DD-PBE0 on HSE06 geometries gives the C–vacancy complex (C(N)–V(N)) in w-AlN (charge +1, spin 1/2, about Cs symmetry, nucleus: Al with 4 N at 1.87 to 1.91 Å, 2.98 Å from the atom with the most spin, mean of 2 alike) (remark: the sign means little, as η is near 1) a quadrupole coupling eQVzz/h of ²⁷Al of -3.04 MHz.

r2SCAN on HSE06 geometries gives the vacancy–H complex (V(O)–H(i)) in alpha-Al2O3 (charge 0, spin 1/2, about C1 symmetry, nucleus: Al with 5 O at 1.85 to 2.07 Å, 2.72 Å from the atom with the most spin) (remark: this charge is never the stable one) a quadrupole coupling eQVzz/h of ²⁷Al of 4.43 MHz and a net spin on the atom (in its Voronoi cell) of 0.150 electrons.